LaCu2Si2 (space group I4/mmm) by r²SCAN -> density 6.28 g/cm³, energy above the convex hull of competing phases -60 meV per atom, cohesive energy 4.83 eV atom⁻¹, D(EF) 0.28 per eV per atom
monoclinic Na1 O6 Zr12 (space group P2/m) by a learned potential, on a structure that the potential relaxed and DFT didn't -> volume of the MLFF-optimized structure without DFT optimization 17.74 A^3/atom, MLIP formation energy (MLIP-relaxed structure, no DFT relaxation) -1.673 eV atom⁻¹, MLP-predicted formation energy with respect to competing phases for a structure relaxed by the MLP only, without DFT 231 meV per atom
hexagonal Hg3 N4 Ti6 (space group P63/mmc) by r²SCAN -> mean atomic volume 13.3 A^3/atom
Al3VO6 (space group P1) by r²SCAN+U -> magnetization M 0.00 Bohr magnetons per atom
(001) orthorhombic Co1 Ge2 Sm1 surface (space group Immm), non-spin-polarized by r²SCAN -> E_surf 1.33 J/m2
hexagonal Al1 Fe6 Ge1 (space group P-6m2), hydrogen at an interstitial site by r²SCAN -> binding energy of a single interstitial H atom -0.07 eV, V(host + one H atom) − V(host) 1.5 Å3, change in total magnetic moment of the cell on adding one H atom -0.37 μ_B, net moment loss −ΔM on addition of one H atom 0.37 μ_B
Ba4Sc3O8 (space group I4/mmm), (001) surface by r²SCAN -> E_surf 0.57 J/m2
tetragonal Mg14 Pt16 Tl3 (space group P4/mmm) by r²SCAN -> ΔEf -0.78 eV atom⁻¹
monoclinic Ba1 P2 Pt3 (space group C2/m) by r²SCAN -> density 10.71 g/cm³, energy above the convex hull of competing phases -24 meV per atom, cohesive energy 5.25 eV atom⁻¹
rhombohedral In2 N6 Sc1 W4 (space group R-3m) by r²SCAN+rVV10 -> density 11.64 g/cm³, cohesive energy 6.18 eV atom⁻¹, D(EF) 0.341 per eV per atom
NbRe5N3 (space group P63mc) by r²SCAN -> density 16.90 g/cm³, energy above the convex hull of competing phases 51 meV per atom, cohesive energy 6.84 eV atom⁻¹, D(EF) 0.37 per eV per atom
rhombohedral In2 Mo3 O12 (space group R-3c) by r²SCAN+rVV10 -> ΔEf -2.03 eV atom⁻¹
(011) orthorhombic Pt1 Ta1 surface (space group Pmma) by r²SCAN -> E_surf 2.37 J/m2
LiMgCdGaO4 (space group Pc) by QSGW with the vertex -> vertex-corrected QSGW band gap 5.74 eV, Eg^dir (QSGW + vertex) 5.74 eV
Ni2PtN (space group Cmcm), (021) surface, no spin by GGA-PBEsol -> E_surf 0.70 J/m2
BiCu16Hg8Si7Te31I (space group Cm) by r²SCAN -> G 20 GPa, elastic modulus 53 GPa
rhombohedral Mg15 O48 Ru1 Ti16 (space group R3) by r²SCAN -> G 93 GPa, elastic modulus 237 GPa
W3Se10 (space group C2) by r²SCAN+rVV10 -> density 6.88 g/cm³, energy above the convex hull of competing phases 32 meV per atom, cohesive energy 4.41 eV atom⁻¹
tetragonal Au3 Bi1 Pd4 Pt2 (space group P4mm) by r²SCAN+rVV10 -> G 34 GPa, elastic modulus 97 GPa
Ru3Pt (space group R-3m), no spin by r²SCAN -> density 14.82 g/cm³, cohesive energy 6.13 eV atom⁻¹, D(EF) 1.012 per eV per atom
hexagonal Au5 C3 Ti4 (space group P63/mmc) by r²SCAN -> G 68 GPa, elastic modulus 181 GPa
(001) tetragonal Lu1 Si1 Ti1 surface (space group P4/nmm) by GGA-PBEsol -> E_surf 1.07 J/m2
triclinic F6 Sb1 Te2 (space group P-1) by r²SCAN+rVV10 -> theoretical minimum vertical gap between the valence and conduction bands 1.21 eV
cubic Cd6 Hf1 O8 (space group Fm-3m) by r²SCAN -> compression modulus 129 GPa
triclinic ordered Ga1.5Al0.5O3 (space group P-1) by HSE -> ΔEf -2.25 eV atom⁻¹
triclinic Ca1 F2 La1 O4 Ta1 (space group P-1) by HSEsol -> mean atomic volume 13.5 A^3/atom
rhombohedral ordered Na0.5Li0.5ScTe2 (space group R3m) by r²SCAN+rVV10 -> mean atomic volume 27.1 A^3/atom
orthorhombic O9 Ta2 Ti2 (space group Cmmm), ion: O, by: vacancy, directions: 1 by r²SCAN+U (on a learned potential's structures, which DFT didn't relax again where its forces were small, with any size correction from that potential's own relaxations) (remark: here with no correction for the supercell's size) -> diffusion barrier of oxygen vacancies along the easiest route 0.85 eV
hexagonal N4 Nb3 Ta6 Tl3 (space group P63/mcm) by GGA-PBEsol -> density 13.73 g/cm³, energy above the convex hull of competing phases 104 meV per atom, D(EF) 0.32 per eV per atom
monoclinic As2 Ga1 Na1 Sr3 Te2 (space group P21/c) by r²SCANh -> ΔEf -1.40 eV atom⁻¹
ReB3 (space group P-6m2) by r²SCAN -> compression modulus 335 GPa
monoclinic Hf1 Mo1 Pb1 Ta1 (space group C2/m) by r²SCAN -> D(EF) 0.83 per eV per atom